{"formula": "Si(100)-(2×1), with one OH and one H on each dimer, and every OH on the same side of the row", "case": "C atom (bonded to 3 H and Al; one of 2 alike) of intact adsorbed AlMe2Cl, coverage 0.85 per nm²", "xc": "PBEsol ΔSCF on r2SCAN+rVV10 geometries", "remark": "its lab check passed, but had no case like this", "core-level C 1s binding energy (from the vacuum level of the adsorbate-free surface, calibrated to one measured line) [eV]": 287.95}
{"formula": "gaseous MoOS⁻", "case": "quartet, anion of: oxosulfidomolybdenum", "xc": "ωB97X-D3(BJ)", "Mo-O distance [Å]": 1.709, "Mo-S distance [Å]": 2.196, "O-Mo-S angle [degrees]": 133}
{"formula": "BuSH adsorbed on amorphous SiO2 with 2.1 OSiMe3 and 2.1 OH per nm²", "case": "non-dissociative adsorption, θ = 0.69 nm⁻²", "xc": "r2SCAN+rVV10", "remark": "one small patch, and a learned potential made the glass; the surface is metastable, as it has a lower form", "deformation energy of the surface [eV]": 0.09, "deformation energy of the adsorbate [eV]": 0.02, "interaction energy of the deformed adsorbate and surface [eV]": -0.77, "nonlocal dispersion term of the adsorption energy [eV]": -0.44}
{"formula": "Ruddlesden–Popper (RP) compound Sr3Ti2O7", "case": "(001) film at +1% biaxial strain, space group Fmm2, the ideal Ruddlesden-Popper cell's axes a ≤ b, single domain at 0 K and fixed strain", "xc": "DFT-PBEsol", "remark": "the same calculation in r2SCAN+rVV10 missed its lab check; functionals disagree on whether it's polar; the cell is polar, so this may be a frozen ferroelectric's response; its symmetry isn't settled", "permittivity between fields of ±1 MV/cm (normal to the film)": 27.1, "polarization induced by 1 MV/cm (normal to the film) [μC/cm²]": 2.31, "energy density stored at 1 MV/cm (normal to the film) [J/cm³]": 1.16}
{"formula": "abstraction TiBr4(g) + H(g) → TiBr3(g) + HBr(g)", "xc": "CCSD(T)//ωB97X-D3(BJ)", "remark": "the same calculation in ωB97M-V missed its lab check on activation energies; its basis overbinds saddles with such heavy atoms, so the barrier is probably too low", "activation enthalpy at 298 K (from separated reactants, doublet path) [kJ/mol]": 20.8}
{"formula": "CH2NC(CH3)NC(ads) → CHNC(CH3)NC(ads) + H(ads) on the Ni(111) surface", "xc": "rev-vdW-DF2", "C-H distance in the transition state (breaking bond) [Å]": 1.64, "magnitude of the transition state's imaginary frequency (rigid slab) [cm-1]": 861, "net Bader charge on the adsorbate in the transition state [e]": -0.80, "zero-point correction to the forward barrier [eV]": -0.15}
{"formula": "amorphous Si3N4 with 4.3 NH2 and 4.3 NH per nm²", "case": "etch step (*N)2SiF2 + HCl(g) → (*N)SiClF2 + *NH (HCl breaking the Si-N back bond; once the site has reacted with 1 HF), at the Si that starts bonded to F at 1.59, F at 1.61, N at 1.73 and N at 1.75 Å, whose 1.73 Å bond breaks, 1.16 nm² cell", "xc": "rev-vdW-DF2//r2SCAN+rVV10", "remark": "not checked against measurements; its edge-sharing tetrahedra may be unusually reactive; one patch of a glass that a learned potential made; one site of one small amorphous model; the surface is metastable, as it has a lower form", "reaction energy (from the separated reactants to the product) [eV]": 0.74}
{"formula": "Cu on W's site in free-standing monolayer 2H-WS2", "xc": "rev-vdW-DF2", "remark": "a lower bound, as the guest's own compounds aren't counted; not checked against measurements", "formation energy when neutral (W-rich, with Cu from fcc Cu) [eV]": 5.60, "formation energy when neutral (S-rich, with Cu from fcc Cu) [eV]": 3.11}
{"formula": "tetragonal rutile SnO2", "case": "substitutional Ca on the Sn site, charge -2, atom: O with 2 Sn at 1.97 to 1.99 Å and 1 Ca at 2.25 Å, 2.2 Å from the defect", "xc": "DFT (r2SCAN)", "Bader charge of O (ground state) [e]": -1.31, "change in the Bader charge of O (from the perfect crystal) [e]": -0.02}
{"formula": "amorphous oxide of In and Ga in the atomic ratio 2:1", "case": "Ga atom (bonded to 4 O; 3.48 Å from the defect) at an O vacancy (charge +2; the missing O was bonded to 1 In and 2 Ga; nearest metals Ga at 2.3 Å, Ga at 2.4 Å, In at 2.4 Å, Ga at 3.1 Å and Ga at 3.1 Å)", "xc": "DFT (r2SCAN)", "remark": "such values missed their lab check; a learned potential made the glass; the structure isn't a minimum in HSE06; includes a lasting rearrangement of the glass", "quadrupole coupling C_Q of ⁷¹Ga [MHz]": 18.6, "field-gradient asymmetry η": 0.40}
{"formula": "bare Mo(110) versus amorphous Si3N4 with 4.3 NH2 and 4.3 NH per nm²", "case": "initial uptake of MoCl5 after the inhibitor benzaldehyde (100 Pa; a layer with a one-molecule gap in each cell wherever it stays), precursor at 10 Pa", "xc": "transition-state theory on rev-vdW-DF2//r2SCAN+rVV10 (no better than guessing on published processes)", "remark": "this method missed its lab check on sticking probabilities; first steps on ideal surfaces, not a film's selectivity; one patch of a glass that a learned potential made; the limits are for a further step that takes 1 s or no time; the slab has a lower form; this approach missed its lab check on selectivity; uptake on Mo(110) may be too high; uptake on Si3N4 may be too high", "lower limit of log10 of the uptake rate on Mo(110) over that on Si3N4 (550 °C)": 0.4, "upper limit of log10 of the uptake rate on Mo(110) over that on Si3N4 (550 °C)": 1.4}
{"formula": "Se–I bond in gas-phase SeI", "xc": "B2GP-PLYP-D3(BJ)//ωB97X-D3(BJ)", "remark": "not checked against measurements", "bond dissociation energy at 0 K [eV]": 1.93}
{"formula": "TaC", "sg": "Fm-3m", "case": "shear displacement of 1/2[1-10] across the (110) slip plane, ε∥ = +2% (biaxial, in-plane, tension positive)", "xc": "PBEsol on r2SCAN geometries", "remark": "not checked against measurements", "unstable stacking fault energy (relaxed only along the normal) [mJ/m²]": 1687}
{"formula": "Pca2_1 Hf0.5Zr0.5O2 (100) slab in vacuum (6 cation layers)", "case": "polar axis c, Hf and Zr in alternate planes, 1×2 cell, bare, doped with 2 N for O and 1 O vacancy per 51 Å² cell, dopants in the outermost cation layer at the face with the lower vacuum level before doping", "xc": "r2SCAN on r2SCAN+rVV10 geometries", "remark": "the same calculation in r2SCAN+rVV10 missed its lab check; the doped film is only metastable; the doped film is only metastable with the dopants in the middle", "segregation energy from the film's middle (negative if favorable) [eV per N]": -0.398}
{"formula": "As DB [one Al, one Ga, one In back-bonded] near the Al2O3/As-terminated In0.5Ga0.5As(001) interface", "case": "1.0 Å into the In0.5Ga0.5As from interface 2, the lower As-terminated (001) face of In0.5Ga0.5As against Al2O3, total charge 0, reaction: As• + H2 → As-H + H", "xc": "hybrid DFT (HSE06)", "remark": "one path at one site in one model; the dangling bond's spin starts on another atom; the released atom ends up bonded, not free; not checked against measurements", "forward barrier [eV]": 0.89, "reverse barrier [eV]": 0.12, "reaction energy (final less initial state) [eV]": 0.77}
{"formula": "bond scission in a free CH2FCH2 molecule to form CH2F and CH2", "case": "parent molecule: 2-fluoroethyl radical", "xc": "ωB97M-V//ωB97X-D3(BJ)", "remark": "not checked against measurements", "bond dissociation energy at 0 K [eV]": 4.30}
{"formula": "interstitial O in amorphous InGaZnO4 (cooling rate of 3 × 10¹² K/s)", "case": "peroxide-type site, coordination in charge state 0: O_a (Zn 2.05 Å, In 2.24 Å, In 2.26 Å), O_b (In 2.13 Å, In 2.17 Å)", "xc": "HSE06 (relaxed in HSE06)", "remark": "a learned potential made the glass; not checked against measurements, and a related check on crystals missed; one site in one model; includes a lasting rearrangement of the glass", "transition level below conduction band (0/-1) [eV]": 0.45, "transition level below conduction band (-1/-2) [eV]": 1.48, "transition level above valence band (0/-2) [eV]": 1.73, "transition level above valence band (0/-1) [eV]": 2.25, "transition level above valence band (-1/-2) [eV]": 1.21}
{"formula": "an extra Al atom in amorphous SrTiO3", "case": "charge +3, Fermi level at mid-gap, mean over cells' lowest sites", "xc": "DD-PBE0 on r2SCAN geometries", "remark": "not checked against measurements; a learned potential made the glass", "solution energy (against a free Al atom) [eV]": -8.05}
{"formula": "the reaction CH3C* → CH2C* + H* on Mo(111)", "xc": "optB88-vdW//rev-vdW-DF2", "remark": "the same calculation in rev-vdW-DF2 missed its lab check", "activation barrier from the adsorbed reactant [eV]": 0.38}
{"formula": "gas-phase dissociation HfCl3(StBu)⁺ → HfCl2(StBu)⁺ (rearranged) + Cl", "xc": "ωB97M-V//ωB97X-D3(BJ)", "remark": "not checked against measurements", "dissociation energy at 0 K [eV]": 2.76}
{"formula": "the gas-phase ion-pair formation e⁻ + SiH(OH)3 → Si(OH)3⁺ + H⁻ + e⁻", "xc": "CCSD(T)//ωB97X-D3(BJ)", "remark": "not checked against measurements", "thermochemical threshold energy at 0 K [eV]": 10.13}
{"formula": "reaction Cu(hfac)2(g) + 2 Al(C2H5)3(g) → CuAl2(s) + 3/2 CF3CHCHC(CF3)O(g) + 6 C2H4(g) + HCHO(g) + 3/2 CO(g) + 3 HF(g)", "case": "hfac: hexafluoroacetylacetonate", "xc": "RPBE//rev-vdW-DF2", "remark": "this method missed its lab check, putting depositions too far uphill", "electronic reaction energy [eV]": 3.36, "reaction free energy with each gas at 1 bar (200 °C) [eV]": -4.47, "reaction free energy with each gas at 1 bar (300 °C) [eV]": -5.96, "reaction free energy with each gas at 1 bar (400 °C) [eV]": -7.43}
{"formula": "H-passivated Si(001)-(2×1) with one Ge atom immediately below the reaction site", "case": "reaction SiH2(g) + H* → SiH3* (insertion in a surface bond) at a surface Si atom, surface supercell of 2.36 nm²", "xc": "r2SCAN+rVV10", "length of the new Si-Si bond in the product [Å]": 2.33, "length of the new Si-H bond in the product [Å]": 1.49}
{"formula": "gas-phase dissociation ZrCl2(NEt2) → ZrCl(NEt2) + Cl", "xc": "B2GP-PLYP-D3(BJ)//ωB97X-D3(BJ)", "remark": "not checked against measurements; a ground state's spin is unsure", "bond dissociation energy at 0 K [eV]": 5.46}